Simulation summary

Within r²SCAN, BaHg (No. 221) is found to have a formation energy of -0.59 eV per atom.
K₃Mg₂Cl₇ (No. 139) was studied in r2SCAN+rVV10, where its formation energy equals -2.28 eV per atom.
RbCaIrH₆ (No. 186) was studied in r²SCAN, where its formation energy equals -0.56 eV per atom.
RbHTeO₃ (No. 1) was studied in r²SCAN, where its formation energy equals -1.32 eV per atom.
LaRu₂GeP (No. 107) was studied in optB86b-vdW, where its formation energy equals -0.89 eV per atom.
SrSbH (P4/nmm) was studied in PBEsol, where its formation energy equals -0.58 eV per atom.
ZrTi₂Os₃ (No. 123) was studied in r²SCAN, where its formation energy equals -0.70 eV per atom.
Heusler YCu₂In (No. 225) was studied in r²SCAN, where its formation energy equals -0.36 eV per atom.
Within r²SCAN, KH₃Se₂ (No. 8) is found to have a formation energy of -0.38 eV per atom.
Within r2SCAN+rVV10, Hg(SCN)₂ (No. 12) is found to have a formation energy of 0.28 eV per atom. Experiment gives it a formation enthalpy of 200.8 kJ/mol (298.15 K).
β-LuAlB₄ was studied in r²SCAN, where its formation energy equals -0.54 eV per atom.
Within HSE06, BiSnSbO6 (P312) is found to have a formation energy of -1.44 eV per atom.
Within r²SCAN, CaMgCd₄ (No. 216) is found to have a formation energy of -0.20 eV per atom.
Li₃BaCu₂Si₂ (No. 166) was studied in r2SCAN+rVV10, where its formation energy equals -0.28 eV per atom.
Within r2SCAN+U, La₂ZnCoO₆ (No. 148) is found to have a formation energy of -2.59 eV per atom.
Within r²SCAN, Au₄HgPbSb₂ (No. 6) is found to have a formation energy of -0.01 eV per atom.
Within r²SCAN, YCoSi₂ (No. 63) is found to have a formation energy of -0.75 eV per atom.
NaHoIn₆ (No. 123) was studied in r²SCAN, where its formation energy equals -0.32 eV per atom.
BaSn₃S₄ (No. 160) was studied in r2SCAN+rVV10, where its formation energy equals -1.02 eV per atom.
P2S2BrCl (Pm) was studied in r2SCAN+D4, where its formation energy equals -0.36 eV per atom.
Within PBE, ReGa₃ (No. 176) is found to have a formation energy of 0.17 eV per atom.
CuInSi2P4 (I-4) was studied in r²SCAN, where its formation energy equals -0.30 eV per atom.
Y₂MgRuCl (No. 129) (spin-unpolarized) was studied in r2SCAN+rVV10, where its formation energy equals -0.86 eV per atom.
SnICl (Pnma) was studied in r2SCAN+rVV10, where its formation energy equals -0.87 eV per atom.
Within r2SCAN+rVV10, Li3B2 (P63/mmc) is found to have a formation energy of -0.13 eV per atom.
Within r2SCAN+rVV10, Cs₃Sn₂I₂Cl₅ (No. 139) is found to have a formation energy of -1.64 eV per atom.
ScAlSe₂Br₂ (No. 164) was studied in r2SCAN+D4, where its formation energy equals -1.52 eV per atom.
Within r²SCAN, Cs₂NbO₃F (No. 8) is found to have a formation energy of -2.74 eV per atom.
Within r2SCAN+rVV10, NaBaP (P63/mmc) is found to have a formation energy of -0.94 eV per atom.
PbZrCl₂ (No. 164) was studied in r2SCAN+rVV10, where its formation energy equals -1.49 eV per atom.
Within r²SCAN, RbScO₂ (No. 194) is found to have a formation energy of -2.94 eV per atom.
Y3GaS6 (Cmc21) was studied in r²SCAN, where its formation energy equals -2.02 eV per atom.